First-principles data

According to r2SCAN meta-GGA, tetragonal NaLi$_{2}$PSe$_{4}$ in I$\bar{4}$2m has a ΔE$_{f}$ of -0.9 eV per atom.